Simulation summary

When monoclinic Ta3Ag [P2/m, monoclinic] is calculated with r2SCAN meta-GGA, the mean first-shell distance at the Ta site is 3.015 Å.